Calculations on an O atom (bonded to 3 Ga at 1.82 to 2.08 Å) in indium gallium oxide (amorphous, 1 In per 5 Ga) (pristine structure from quench run 2) with r2SCAN with semicore states (remark: such values missed their lab check; a learned potential made the glass) yield a C_Q (e²qQ/h) of ¹⁷O of -4.48 MHz.

Calculations on the etch step (*CH2)2(*O)SiF + H2O(g) → (*CH2)(*O)SiF(OH) + *CH3 (H2O breaking the Si-C back bond; CH2 in place of two of the site's O neighbours) on α-cristobalite SiO2(101) with 4.9 single silanols per nm² (1.63 nm² cell) with HSE06-D3(BJ)//r2SCAN+rVV10 (remark: not checked against measurements) yield an energy of adsorption before the reaction step (negative if bound) of -0.60 eV and an energy of reaction, separated reactants to product of -0.45 eV.

Calculations on an extra Zn atom in amorphous Si3N4 (charge 0, mean over cells) with r2SCAN+rVV10 on r2SCAN geometries (remark: not checked against measurements; a learned potential made the glass; the guest binds to a flaw of the glass in some cells; a lower path may be missing) yield a migration barrier over 10 Å from the lowest-energy site of 3.58 eV.

Calculations on atomic F on the stepped Mo(321) surface (1.8 F/nm², most stable site) with rev-vdW-DF2 yield a largest atomic displacement in the host lattice of 0.11 Å and a host-lattice distortion energy E_dist of 0.10 eV.

Calculations on the gas-phase ion-pair formation e⁻ + AlCl2(OPh) → AlCl2⁺ + OPh⁻ + e⁻ with B2GP-PLYP-D3(BJ)//ωB97X-D3(BJ) (remark: not checked against measurements) yield a thermochemical threshold at 0 K of 9.71 eV.

With r2SCAN molecular dynamics, we obtain for a PKA on the N sublattice of silicon nitride (β-Si3N4, 182-atom supercell, T = 0 K, site not on a 3-fold axis, coordinated by 3 Si, initial velocity ≈3° from directly away from one bonded atom, 54° from the vector to a bonded atom and 93° from [0001], N lying 4.2 Å along and 0.2 Å off the recoil line) (remark: not checked against measurements; from the kinematics of one head-on collision with a free atom) an E_min of Xe ions to transfer Ed (any surviving defect) of 56.5 eV and a minimum incident electron energy to transfer the threshold displacement energy (any surviving defect) of 113 keV.

With optB88-vdW//rev-vdW-DF2, we obtain for the reaction MoO2Br2* → MoOBr2* + O* on Si-terminated hexagonal MoSi2(10-11) (remark: this method puts whole depositions too far uphill) an energy of reaction with all species adsorbed separately of -0.56 eV.

Calculations on an O atom (bonded to 1 In, 1 Ga and 2 Zn; 2.95 Å from the defect) at an O vacancy holding one H (charge -1; as H on metal; the missing O was bonded to 3 In and 1 Zn; nearest metals Zn at 1.9 Å, In at 2.2 Å, In at 2.2 Å, In at 2.8 Å and Zn at 3.5 Å) in amorphous multicomponent oxide with In, Ga and Zn cations in a mole ratio of 2:1:1 with r2SCAN (remark: not checked against measurements; a learned potential made the glass; it may ionize in a larger cell; metals trap two of the electrons, and in HSE06 such forms are almost never as stable as charge +1; without the cell's charged background, about 0.2 eV higher per unit of positive charge; with the core hole its sign may differ) yield an initial-state oxygen 1s core-electron binding energy minus its mean value in the film without defects of -0.14 eV and an initial-state O 1s core-level binding energy shift relative to the same atom in the defect-free structure of 0.13 eV.

With r2SCAN with HSE06 band edges, we obtain for In_Ta in B-tantalum pentoxide (remark: a further charge may be stable) a max. stable charge state q of 0.00 e and a lowest charge state that is stable of -2 e.

Calculations on the reaction PhPO3H2 → C6H6O3P* + H* (by O-H scission; PhPO3H2 = phenylphosphonic acid) on bare ruthenium(0001) (supercell area 1.01 nm², p_gas = 10 Pa) with transition-state theory on optB88-vdW//r2SCAN+rVV10 (remark: r2SCAN+rVV10 missed its lab check on sticking probabilities) yield a lg(r_net / s⁻¹) per site, competing pathways excluded, T = 150 °C of 4.3, a lg(r_net / s⁻¹) per site, competing pathways excluded, T = 250 °C of 4.3, a lg(r_net / s⁻¹) per site, competing pathways excluded, T = 350 °C of 4.2 and a lg(r_net / s⁻¹) per site, competing pathways excluded, T = 450 °C of 4.2.

Calculations on the reaction AlBrI* → AlBr* + I* on Al-terminated γ-TiAl(110) with harmonic transition-state theory on RPBE//rev-vdW-DF2 yield a decadic logarithm of the forward rate coefficient in s⁻¹ at 200 °C of 10.0, a decadic logarithm of the forward rate coefficient in s⁻¹ at 300 °C of 10.4, a decadic logarithm of the forward rate coefficient in s⁻¹ at 400 °C of 10.7 and a log10 of the reverse rate coefficient in s⁻¹ per surface site at 300 °C, for unit coverages of the reacting species of 11.3.

With ωB97M-V//ωB97X-D3(BJ), we obtain for gaseous NbO2Br (name: bromodioxoniobium) an oxygen 2p content of the orbital vacated by vertical electron removal of 97 % and an RMS radius of the orbital vacated by vertical ionization of 1.6 Å.

Calculations on the perfect screw dislocation in ZnS (F-43m) (Burgers vector 1/2⟨110⟩, line along ⟨110⟩, core structure: shuffle set, in the middle of a six-membered ring, dipole array with cores 19 Å apart) with HSE06 on r2SCAN geometries (remark: this method missed its lab check) yield a highest occupied level relative to the bulk VBM (bulk band gap 3.38 eV) of 0.13 eV and a lowest unoccupied state above the bulk valence band maximum, for a bulk band gap of 3.38 eV of 3.19 eV.

Calculations on the ligand transfer Cl* + H(Me2amd) → Me2amd* + HCl (Me2amd = N,N'-dimethylacetamidinate), which hands Me2amd to a top Cu atom (originally bonded to 3 Cl) on CuCl(110) slab (1.60 nm² supercell) with transition-state theory on r2SCAN+rVV10 (remark: this method missed its lab check on barriers; a higher saddle may lie on the way; the products lie above the transition state; the whole slab distorted, so it may not be the real surface) yield a log10 of the unimolecular rate constant in s⁻¹ at 150 °C, adsorbed state to transition state of -3.8, a log10 of the unimolecular rate constant in s⁻¹ at 250 °C, adsorbed state to transition state of -0.8 and a log10 of the unimolecular rate constant in s⁻¹ at 350 °C, adsorbed state to transition state of 1.3.

Calculations on a freestanding [111]-oriented nanowire, 0.98 nm in diameter, of cubic silver (Fm-3m) (31-atom repeat unit, axial transport at 300 K) with PBEsol on rescaled r2SCAN geometries (remark: not checked against measurements) yield a ballistic conductance Gb of 5.53 G₀, a ballistic conductance normalised to cross-sectional area of 0.583 ×10¹⁵ S/m², a ballistic conductance per unit area relative to bulk of 0.662 and a fraction of bulk conductivity at the same constant scattering time of 0.350.

Calculations on a neutral Pb atom on Si's site in biaxially strained H-passivated Si(001)-2×1 (ε = −3.0%) (cell area 2.22 nm²) with rev-vdW-DF2//r2SCAN+rVV10 (remark: r2SCAN+rVV10 missed its lab check) yield a segregation energy from the ninth atomic layer to the top atomic layer (negative if favourable) of -0.32 eV, a segregation energy from the ninth atomic layer to the second atomic layer (negative if favourable) of -0.30 eV, a segregation energy from the ninth atomic layer to the third atomic layer (between the dimer rows) (negative if favourable) of -0.26 eV, a segregation energy from the ninth atomic layer to the third atomic layer (under a dimer row) (negative if favourable) of -0.04 eV, a segregation energy from the ninth atomic layer to the fourth atomic layer (between the dimer rows) (negative if favourable) of -0.24 eV and a segregation energy from the ninth atomic layer to the fourth atomic layer (under a dimer row) (negative if favourable) of 0.16 eV.